Simulation summary

| Compound | Case | Theory | Remark | Result |
|---|---|---|---|---|
| the aqueous equilibrium [Cu(H2O)4]⁺ + CH3S⁻ ⇌ [Cu(CH3S)(H2O)2] + 2 H2O | ligand, in any protonation state: methanethiolate | ωB97M-V/SMD//B3LYP-D4 with no outer waters | this method missed its lab check; the method's mean absolute error on like measurements is 8.1 log units | log10 of the binding constant at 25 °C 20.4; standard Gibbs energy of reaction at 25 °C -116.6 kJ/mol |
| [Fe(H2O)6]³⁺(aq) + CHN4⁻(aq) ⇌ [Fe(CH2N4)(OH)(H2O)4]²⁺(aq) + H2O | ligand, in any protonation state: tetrazolate | ωB97M-V/C-PCM//B3LYP-D4 with no outer waters | the same calculation in ωB97M-V/SMD missed its lab check | log10 of the binding constant at 25 °C 21.8 |